DFT results

At the PET-OMAD-S (machine-learned potential) level, Na2LiAu3C6 (sodium lithium gold carbide) (R32, no. 155) shows a volume of 19.3 Å³ per atom. According to GGA-PBEsol, HfMn2P2 (hafnium manganese phosphide) (I4/mmm, no. 139) has a formation energy of -0.90 eV per atom.